Simulation summary

ZnHfF6 [R-3, #148] (using the ZnTiF6 cell parameters) was studied in PBEsol, where its static dielectric constant equals 7.7.
CsNaNb2O6 [Pm] was studied in r2SCAN, where its static dielectric constant equals 31.8.